Simulation summary

According to HSE06, PdAuBi6 (11-20) (R-3) (3.5 Å thick) has an E_vac − EF of 4.55 eV.
According to rMGGAC, the (100) surface of YCoRuGe2 (I-4m2) (4.0 Å film) (remark: doubtful) has an E_vac − EF of 4.29 eV.
According to r2SCAN, Ta6Mo5Co (001) (Immm) (20.2 Å thick) has an E_vac − EF of 4.72 eV.
According to r²SCAN+D3(BJ), a sheet of TiSn2TaS8 (P2/m) (3 layers) (remark: doubtful) has an E_vac − EF of 5.81 eV.